crystal	space group	theory	remark	result
InAl3P2Sb2	R3m	r2SCAN+rVV10	doubtful: it includes the strain energy of another functional's geometry	formation enthalpy -0.34 eV/atom
TaCuRhZn	I-4m2	LDA (VWN)	-	density of states within about 0.2 eV of the Fermi energy 1.050 states/eV per atom; average Fermi velocity 1.678 10⁵ m/s
CdBiP	C2	r2SCAN meta-GGA	-	volume 28.1 Å^3/atom
Cd2HgZnTe4	P-4m2	r2SCAN meta-GGA	-	volume 33.6 Å^3/atom